DFT results

monoclinic SnCSi₄ (space group P2/c) by GGA-PBEsol => volume 18 Å³/atom
rhombohedral IrRuSi₄ (space group R3̄m), (112̄0) surface, film thickness 4.0 Å by DFT-LDA => work function 4.9 eV
trigonal AgKBr₂ (space group P3̄m1), (101̄0) surface, film thickness 3.7 Å by GGA-PBEsol => electron affinity 3.0 eV
monoclinic Ga₂S₂Se (space group Cc), neutral lithium interstitial (Liᵢ), 30-atom supercell, elemental reference states by GGA-PBEsol => formation energy -0.6 eV